Calculated properties

Compound & System & Theory & Remark & Result \\
\hline
clean anatase TiO₂(101) & surface Ti atom (bonded to 5 O, and to N of the adsorbate; 0.7 Å below the adsorbate-free surface's top heavy atom) beside intact adsorbed N2H4, 0.86 nm⁻² coverage & PBEsol ΔSCF on r²SCAN+rVV10 geometries & its calibration, in a metal, may not carry over; less sure, as electrons probably drifted into a level that the hole pulls down; less sure for a transition metal in a compound & core-level Ti 2p3/2 binding energy (from the vacuum level of the adsorbate-free surface, calibrated to one measured line) 462.83 eV \\
bare TiN(111), ending in Ti & surface Ti atom (bonded to 3 N, and to 3 O of the adsorbate; 0.1 Å above the adsorbate-free surface's top heavy atom) beside reacted RuO4 (split into Ru (on Ti) and 4 × O (on Ti)), 1.08 nm⁻² coverage & RPBE ΔSCF on r²SCAN+rVV10 geometries & its lab check passed, but had no case like this; its calibration, in a metal, may not carry over; other products may be lower & core-level Ti 2p3/2 binding energy (from the Fermi level, calibrated to one measured line) 455.30 eV \\
TiN(001)/m-ZrO₂(010)/TiN(001) stack with 5.5 extra O atoms per nm² & Ti atom (bonded to 5 N at 1.98 to 2.47 Å, 1 O at 2.02 Å and 1 F at 2.05 Å; bonded to the added F; 0.3 Å outside the electrode's outer plane) at interstitial F (2.1 Å into the monoclinic ZrO2(010) from the electrode's outer plane) in a stack & PBEsol ΔSCF on r²SCAN geometries & atoms' shifts narrowly missed their lab check; one small model of the interface; includes a wider rearrangement of the stack & core-level Ti 2p3/2 binding energy (from the Fermi level, calibrated to one measured line) 456.57 eV; core-level Ti 2p binding-energy shift (relative to the mean line inside the electrode without the defect) 1.08 eV; initial-state part of the Ti 2p shift (relative to the mean line inside the electrode without the defect) 1.08 eV; final-state (screening) part of the Ti 2p shift (relative to the mean line inside the electrode without the defect) 0.00 eV \\
clean (001) face of TiSi₂ in the C54 structure & surface Ti atom (bonded to 8 Si, and to C of the adsorbate; 0.1 Å below the adsorbate-free surface's top heavy atom; one of 2 alike) beside reacted CF2 (split into CF (on Si and Ti) and F (on Ti)), 0.64 nm⁻² coverage & PBEsol ΔSCF on r²SCAN+rVV10 geometries & its lab check passed, but had no case like this; the thin slab distorts; the surface is metastable, as it has a lower form; its calibration, in a metal, may not carry over; other products may be lower & core-level Ti 2p3/2 binding energy (from the Fermi level, calibrated to one measured line) 453.76 eV \\
amorphous HfO₂ sandwiched between TiN(001) electrodes & Ti atom (bonded to 5 N at 2.01 to 2.16 Å; 2.2 Å from the defect's centre; in the electrode's outer plane) at an O vacancy (2.2 Å into the amorphous HfO2 from the electrode's outer plane) in a stack & PBEsol ΔSCF on r²SCAN geometries & atoms' shifts narrowly missed their lab check; one small model of the interface; the stack has a lower, rebuilt form; includes a wider rearrangement of the stack; atoms move off their sites & core-level Ti 2p3/2 binding energy (from the Fermi level, calibrated to one measured line) 455.44 eV; core-level Ti 2p binding-energy shift (relative to the mean line inside the electrode without the defect) -0.17 eV; initial-state part of the Ti 2p shift (relative to the mean line inside the electrode without the defect) -0.18 eV; final-state (screening) part of the Ti 2p shift (relative to the mean line inside the electrode without the defect) 0.01 eV \\
In₂O₃(111) (bixbyite, hydroxylated, bridging OH: 3.4 nm⁻²) & Ti atom (in C6H18N3Ti; bonded to 3 N, and to O of the surface) of the adsorbed product of the step O-H* + Ti(NMe2)4 → O-Ti(NMe2)3* + HNMe2, 0.56 nm⁻² coverage & HSE06 ΔSCF on r²SCAN+rVV10 geometries & its lab check passed, but had no case like this; its calibration, in a metal, may not carry over; the product may have lower forms; less sure for a transition metal in a compound & core-level Ti 2p3/2 binding energy (from the vacuum level of the adsorbate-free surface, calibrated to one measured line) 460.46 eV \\